Simulation summary

- monoclinic CuMo6Te6 in C2: r2SCAN+rVV10 average Bader volume of Cu 14.8 Å3, average Bader volume of Mo 15.2 Å3, average Bader volume of Te 35.7 Å3